{"formula": "AlB2-type B₂Ta", "sg": "P6/mmm", "xc": "PET-OMat-S (machine-learned potential)", "formation energy [eV per atom]": -0.64, "experiment": "formation enthalpy = -209.3 kJ/mol (hexagonal)"}